DFT results

crystal, symmetry, theory, bulk modulus B [GPa]
Ta2NbWC2, P3m1, MACE-MPA-0 (machine-learned potential), 247